{"compound": "clean TiN(100) surface", "system": "ordered monolayer of the phosphonic acid C2H7O3P (R-PO(OH)2 → RPO3H* + ½ H2, R = ethyl), molecules packed at 3.74 per nm², 1 to a cell", "method": "BEEF-vdW on rev-vdW-DF2 geometries", "remark": "this kind of calculation missed its lab check; such changes were mostly too negative", "Φ_coated − Φ_uncoated [eV]": 0.49}
{"compound": "the Σ3 (111)[1-10] symmetric tilt grain boundary in fcc Rh", "system": "pulled along its normal at 0 K with the lateral lattice held, 12-site bicrystal 2.7 Å across at its narrowest with boundaries 13 Å apart", "method": "PBEsol", "remark": "not checked against measurements; too small to tell from the scatter between runs", "change in the ideal tensile strength from the perfect crystal's (that being pulled the same way in its smallest cell) [%]": -5.2}
{"compound": "[In(C2HO4)(H2O)6]²⁺ in aqueous solution", "system": "pentagonal bipyramidal, singlet, ligand bound by 1 carboxyl O, protonated at carboxyl O; ligand, in any protonation state: oxalate", "method": "B3LYP-D4/C-PCM with no outer waters", "d(In–O_carboxyl) [Å]": 2.233, "shortest indium–water bond length [Å]": 2.183, "longest In–water bond distance [Å]": 2.307}
{"compound": "hydroxylated monoclinic ZrO2(-111), with 2.3 terminal OH, 2.3 bridging OH and 2.3 H2O per nm²", "system": "reaction O-H* + Hf(NEtMe)4 → O-Hf(NEtMe)3* + HNEtMe (first ligand exchange), 1.33 nm² cell", "method": "r2SCAN+rVV10", "remark": "not checked against measurements; other bonds change too", "E_ads before reaction (negative = bound) [eV]": -1.48}
{"compound": "gaseous In(CF3)2", "system": "name: bis(trifluoromethyl)indium", "method": "ωB97M-V//ωB97X-D3(BJ)", "remark": "not checked against measurements", "first vertical ionization energy [eV]": 8.75, "AIE [eV]": 7.64, "EA (vertical) [eV]": 2.31, "adiabatic electron affinity (AEA) [eV]": 2.96, "VDE (anion) [eV]": 3.45}
{"compound": "diffusion of the interstitial O along the Σ5 (310)[001] symmetric tilt grain boundary in CsCl-type NiAl", "method": "r2SCAN", "remark": "not checked against measurements", "E_seg relative to the same defect in bulk NiAl (negative = bound) [eV]": -2.10}
{"compound": "amorphous SiO2 with 4.1 OH/nm²", "system": "tetrakis(dimethylamido)titanium adsorbed on a full inhibitor layer of bis(dimethylamino)dimethylsilane (bound by SiMe2(NMe2)2 + H* → SiC4H12N* + C2H7N; 2.1 per nm²), surface cell area 1.45 nm²", "method": "ωB97M-V//r2SCAN+rVV10", "remark": "not checked against measurements; one patch of a glass that a learned potential made; the slab has a lower form", "adsorption energy for molecular (undissociated) adsorption, negative if favourable [eV]": -0.80}
{"compound": "Ge (germanium)", "system": "substitutional Y impurity, +1 charge state, Y displaced from the lattice site on relaxation, without phonon–carrier scattering", "method": "HSE06 (partly with r2SCAN force constants) + T-matrix and Boltzmann transport", "remark": "the same calculation in r2SCAN missed its lab check on dopants that give free carriers; from a small supercell, whose images affect the defect strongly; rough, as an atom is too loosely held to be harmonic", "defect density required to reduce the lattice thermal conductivity by 10% at 300 K [per cm³]": 2.2e+18, "defect density required to reduce the lattice thermal conductivity by 50% at 300 K [per cm³]": 4.1e+19}
{"compound": "amorphous Si3N4 with 4.3 NH2 and 4.3 NH per nm²", "system": "tetrakis(dimethylamido)hafnium adsorbed on a full inhibitor layer of benzotriazole (bound by benzotriazole + NH2* → C6H4N3* + NH3; 3.4 per nm²), less one molecule per cell,, 1.16 nm² cell, gas at 10 Pa", "method": "transition-state theory on ωB97M-V//r2SCAN+rVV10", "remark": "not checked against measurements; one patch of a glass that a learned potential made; the slab has a lower form; with estimated vibrations", "common logarithm of the fraction of sites occupied by the intact molecule at equilibrium at 250 °C, disregarding reactions": -4.1}
{"compound": "InGaZnO4 (IGZO)", "space_group": "P2/m", "system": "N incorporated on the O sublattice next to F incorporated on the O sublattice, Ga and Zn ordered in rows, charge +1, spin 1/2, on the O site with 2 Ga and 2 Zn at a mean 2.03 Å and the O site with 3 In and 1 Zn at a mean 2.12 Å, about Cs symmetry, nucleus: Ga with 4 O at 1.87 to 2.21 Å and 1 N at 1.92 Å, 1.92 Å from the atom with the most spin, mean of 2 alike", "method": "DD-PBE0 on HSE06 geometries", "remark": "the isotropic part lacks core polarization", "isotropic hf interaction constant a of ⁶⁹Ga [MHz]": -123, "⁶⁹Ga anisotropic hyperfine parameter b (A∥ = a + 2b) [MHz]": 1.49}
{"compound": "a 6-atom Ir cluster on monolayer MoSe2", "system": "unreacted with the surface", "method": "HSE06+D3(BJ)//r2SCAN+rVV10", "remark": "the same calculation in r2SCAN+rVV10 missed its lab check", "energy of the heaped or upright form less the flat-lying form [eV]": -1.43}
{"compound": "amorphous HfO2 with 6.7 OH per nm²", "system": "full inhibitor layer of trimethylamine (bound by NMe3 → NMe3*), 1.19 nm² cell, 1.7 molecules per nm²", "method": "r2SCAN+rVV10", "remark": "one more molecule would fit; one patch of a glass that a learned potential made; this layer may not form", "mean interatomic distance of the N-Hf bonds to the surface [Å]": 2.58, "average total Bader charge of the largest chemisorbed fragment of a molecule [e]": 0.03, "change in cell dipole moment relative to the uninhibited surface, positive with the positive end outward [e Å]": 0.46}
{"compound": "gaseous ZrF3(OH2)", "system": "name: aquatrifluorozirconium", "method": "ωB97M-V//ωB97X-D3(BJ)", "remark": "not checked against measurements", "adiabatic electron affinity (AEA) [eV]": 0.69}
{"compound": "SiH4* → SiH3* + H* on Mo(110) already carrying 8.0 × 10¹⁴ O adatoms/cm²", "system": "supercell area of 1.12 nm²", "method": "rev-vdW-DF2", "remark": "this method missed its lab check on clean surfaces' barriers; the layer rearranges into a higher form than its reference, and a lower one may exist; an adsorbed state may be short-lived; the top lies below the separated reactants or products", "E_a of the reverse step, with the products adsorbed apart as the reference [eV]": -0.19}
{"compound": "the reaction cyclo[CH2CHCHCHCHCH]* → C6H6* + H* on Cu(111)", "method": "optB88-vdW//rev-vdW-DF2", "remark": "not checked against measurements", "reaction energy for separately adsorbed reactants and products [eV]": -0.63}
{"compound": "CoCl2(10-14) surface", "system": "reaction Co(hfac)* + Cl* → Co vacancy + CoCl(hfac)(g) at a top Co atom (originally bonded to 5 Cl), 1.49 nm² supercell", "method": "RPBE//r2SCAN+rVV10", "remark": "not checked against measurements", "etch product desorption energy [eV]": -0.31}
{"compound": "aqueous cleavage of the Si-O bond of SiF2-O in the ring SiF2O(SiH2O)3 (a cluster model of SiO2) by water (helped by H3PO4)", "system": "associative attack at 1 molar etchant, with 3 more water molecules included explicitly", "method": "PBE0-D3(BJ)/SMD//B3LYP-D4", "remark": "this method missed its lab check", "ΔG of the product complex vs. separated reactants (25 °C) [kJ mol⁻¹]": 22.4}
{"compound": "the Σ17 (530)[001] symmetric tilt grain boundary in fcc Ir", "method": "PBEsol", "remark": "the same calculation in r2SCAN missed its lab check", "grain-boundary energy, γ_GB [J m⁻²]": 2.084}
{"compound": "Al3Ti", "space_group": "I4/mmm", "system": "free-standing 0.44 nm thick (101) film, D022 structure, 5 atomic layers, both faces Al-terminated and cut 0.87 Å above the next Al layer", "method": "r2SCAN", "remark": "magnetic here, unlike the bulk, perhaps spuriously; functionals differ widely on its moments", "largest local magnetic moment on any atom [Bohr magnetons]": 0.42, "lowest signed atom-resolved magnetic moment (positive along the largest moment) [Bohr magnetons]": -0.02, "net magnetic moment per 5-atom cell (sum of atomic moments) [Bohr magnetons]": 0.36}
{"compound": "pseudomorphic Hf on bare MgO(100)", "system": "1 monolayer", "method": "r2SCAN+rVV10", "work function (WF) [eV]": 4.13, "d_min(first layer–O_sub) [Å]": 2.27, "unsigned Hirshfeld spin moment per atom in the outermost layer [Bohr magnetons]": 1.20, "surface-layer d-band centre with respect to the Fermi level [eV]": 1.35}
{"compound": "STHs (O-O peroxide defect, q = +2) in a-In-Ga-O (In/Ga = 3/1)", "system": "on atoms within a few angstroms of one oxygen site at the valence band top, originally bonded to gallium at 1.90 Å and indium at 2.13 and 2.18 Å", "method": "HSE06", "remark": "a learned potential made the glass; not checked against measurements, and a related check on crystals missed; a single hole may be bound too weakly; one site in one model; includes a lasting rearrangement of the glass", "charge-state transition level (+2/+1) under the CBM [eV]": 0.79, "charge-state transition level (+2/+1) referenced to the VBM [eV]": 1.50}
{"compound": "NH2 on the mixed aluminum/cobalt-terminated CoAl (110) surface", "method": "rev-vdW-DF2", "remark": "this method missed its lab check", "formation energy relative to NH3(g) and H2(g) [eV]": -0.62}
{"compound": "Mg-substituted InGaZnO4 (R3m, 11.1% of the Zn sublattice, 1.4×10²¹ cm⁻³)", "system": "gallium and zinc occupying different crystal layers, neutral dopant superlattice, r2SCAN cell parameters of the undoped host, SOC excluded", "method": "HSE06 on r2SCAN geometries", "remark": "not checked against measurements", "CB velocity ratio (doped/undoped, corrected for zone folding, at the E_F expected for 1 e⁻ per dopant)": 0.99, "spectral weight retained by the unfolded CB at the energy that one electron per dopant would fill it to [%]": 100, "Mg contribution to the conduction band at the energy reached by filling it with one electron per dopant [%]": 0.2, "host CB weight on the substitution site before doping (at E_F for one electron per dopant) [%]": 0.9}
{"compound": "gas-phase dissociative electron attachment e⁻ + CuCl(SMe2) → Cu(SMe2)⁻ (as loosely held pieces) + Cl", "method": "CCSD(T)//ωB97X-D3(BJ)", "remark": "not checked against measurements; a ground state's spin is unsure", "minimum energy thermochemically required for the reaction at 0 K [eV]": 4.14}
{"compound": "dissociation of adsorbed RuH2(PF3) into adsorbed RuH(PF3) and adsorbed H on the Ru/Si-terminated (110) surface of CsCl-type RuSi", "method": "optB88-vdW//rev-vdW-DF2", "remark": "the same calculation in rev-vdW-DF2 missed its lab check", "activation barrier relative to the adsorbed reactant [eV]": 0.52}
{"compound": "zinc-blende AlAs", "space_group": "F-43m", "system": "interstitial H, in its lowest form at each charge", "method": "DD-r2SCAN", "remark": "not checked against measurements", "lowest principal value of the elastic dipole tensor for q = -1, E_F = E_VBM (positive = expansive) [eV]": -2.2, "second-largest principal value of the elastic dipole tensor P_ij at q = -1 with the Fermi level at the valence band edge (positive sign for expansion) [eV]": 1.1, "largest principal value of the elastic dipole tensor in charge state -1 with the Fermi level at the VBM (positive for lattice expansion) [eV]": 2.0}
{"compound": "initial complex formed between HfF4 and N2H4 in the gas phase before protolytic cleavage to Hf(NH2NH)F3 and HF", "system": "S = 0", "method": "r2SCAN-D4//ωB97X-D3(BJ)", "remark": "not checked against measurements", "enthalpy relative to the separated reactants at 298 K [kJ mol⁻¹]": -105.5}
{"compound": "Σ3 (55-7)/(-1-13) asymmetric tilt boundary with a [1-10] tilt axis in diamond-structured Si", "method": "r2SCAN", "remark": "not checked against measurements; a lower structure may exist; the boundary was relaxed in a higher electronic state", "grain-boundary energy, γ_GB [J m⁻²]": 0.640, "ΔV/A [Å]": 0.37}
{"compound": "gaseous MoO2Cl2(PMe3)", "method": "PBE0-D3(BJ)", "dipole moment μ [D]": 7.50, "HOMO level [eV]": -7.75, "computed ΔE_HOMO-LUMO [eV]": 4.89, "zero-point vibrational energy [kJ mol⁻¹]": 326.0, "S° at T = 298 K [J/(mol K)]": 489, "wavenumber of the strongest IR-active mode in the harmonic approximation [cm⁻¹]": 990}
{"compound": "rutile titanium dioxide", "space_group": "P4_2/mnm", "system": "Cu interstitial", "method": "HSE06", "remark": "a lower state may be missing; this method missed its lab check on levels", "zero-phonon line for electron capture in charge state +3 [eV]": 2.55, "reorganisation energy λ for electron capture by a centre of charge +3 [eV]": 0.98, "avg. phonon energy (e⁻ capture at q = +3) [meV]": 70, "lower bound on the Huang–Rhys factor S for electron capture in charge state +3": 13.9, "configuration-coordinate crossing-point barrier for electron capture by the +3 charge state [eV]": 0.63, "luminescence band maximum for radiative capture of an electron by the defect with charge +3 [eV]": 1.57}
{"compound": "ZnO (zinc oxide)", "system": "Mo incorporated on the Zn sublattice, most stable geometry for each charge state", "method": "r2SCAN", "remark": "not checked against measurements", "lowest principal value of the elastic dipole tensor for q = +2, E_F = E_VBM (positive = expansive) [eV]": 7.2, "second-largest principal value of the elastic dipole tensor P_ij at q = +2 with the Fermi level at the valence band edge (positive sign for expansion) [eV]": 13.5, "largest principal value of the elastic dipole tensor in charge state +2 with the Fermi level at the VBM (positive for lattice expansion) [eV]": 13.5}
{"compound": "PSG with a 1:8 P:Si atomic ratio (modeled as Si32P4O74)", "system": "reaction Si-O + HF → Si-F + H-O of one molecule with one Si-O bond, one bond selected for low E_TS, r = 1.63 Å, CN(attacked Si) = 4 O, CN(leaving O) = 2 Si, θ(Si–O–Si) = 127°", "method": "transition-state theory on r2SCAN+rVV10", "remark": "not checked against measurements; the glass is a bond-switching model; may be several orders of magnitude too high; no tunnelling or back reaction", "decadic logarithm of the rate coefficient in s⁻¹ for a molecule in the site neighbouring the bond at 25 °C": -1.6, "log10(r/s⁻¹) for the per-bond rate r at 25 °C and an equilibrium gas pressure of 1 bar": -1.7}